DFT results

DFT-PBE run on Ba4TiSn3O12 (Im-3m) finished: K0 = 140 GPa
DFT-PBEsol run on Al2CTe(11-20) slab (R3m), 3.6 Å thin film finished: valence band maximum below the vacuum level = 5.05 eV
revPBE+D3(BJ) run on Cd4Se3Te (P3m1), neutral Se vacancy (site 1 of 3), pure-element reservoirs, 32-atom supercell (remark: doubtful: it includes the strain energy of another functional's geometry) finished: E_form = 3.15 eV
r2SCAN+rVV10 run on FeB-type HfSi finished: electronic DOS in a window of about ±0.2 eV centered on the Fermi energy = 0.208 states/eV per atom
r2SCAN+SOC run on Al2Ga4N5P (P3m1), neutral Al vacancy (next to 1 N), pure-element reservoirs, 36-atom supercell (remark: doubtful: it includes the strain energy of another functional's geometry) finished: E_form = 0.64 eV
PBE+D3(BJ) run on W2Mo2S5Se3 (P3m1), neutral Mo vacancy (site 1 of 2), 36-atom cell (remark: doubtful: the moment doesn't fit the electron count, so bands are partly filled on this k-mesh) finished: M_tot per cell = 1.334 Bohr magnetons, highest spin magnetic moment among all atomic sites = 0.119 Bohr magnetons
DFT (LDA) run on rutile GeO2(100) slab (P4_2/mnm), 4.4 Å thin film (remark: doubtful: it includes the strain energy of another functional's geometry) finished: surface energy per unit area = 1.36 J/m²
r2SCAN+D4 run on α-cristobalite SiO2 (P4_12_12) (remark: doubtful: it includes the strain energy of another functional's geometry) finished: E_form = -3.07 eV/atom; vs experiment: formation enthalpy = -909.5 kJ/mol (α-cristobalite, 298 K)
r2SCAN+D3(BJ) run on BiSbSTe2 (R3m), two-dimensional (2D) nanosheet, 1-layer (remark: doubtful: it includes the strain energy of another functional's geometry) finished: E_form = -0.15 eV/atom
DFT-PBE run on HfCo2Si2 (I4/mmm) finished: atomic volume = 13.4 Å3/atom
DFT-PBEsol run on ZnMn(110) slab (Pm-3m), 10.4 Å thin film finished: surface energy per unit area = 1.87 J/m²
revTPSS run on V3Ga3N8 (Pm), neutral H interstitial, pure-element reservoirs, 28-atom supercell (remark: doubtful: it includes the strain energy of another functional's geometry) finished: E_form = -0.60 eV
DFT-PBEsol run on Sn2Zn2GeO8(100) slab (C2/m), 10.4 Å thin film finished: theoretical VBM–CBM gap = 1.98 eV
HSE06@PBE run on Ga2TeS, sheet (remark: doubtful) finished: valence band maximum below the vacuum level = 5.19 eV
HSE06@PBE run on spinel In2ZnO4 (Fd-3m) finished: theoretical VBM–CBM gap = 2.86 eV
DFT-PBE run on Pt2Ti2GeSi(11-20) slab (R3m), 4.2 Å thin film finished: electron work function = 4.05 eV